First-principles data

At the HISS level, interstitial O atom in the vicinity of the a-ZrO$_2$/a-Al$_2$O$_3$ interface (3.2 Å inside a-ZrO$_2$ from interface 2, coordinated by 2 O (q = +2) or 3 Zr (q = -2)) (remark: one site in one model; its depth differs with its charge; the same calculation in HSE06 missed its lab check) shows a (+2/+1) charge transition level above the a-ZrO$_2$ VBM of 1.48 eV.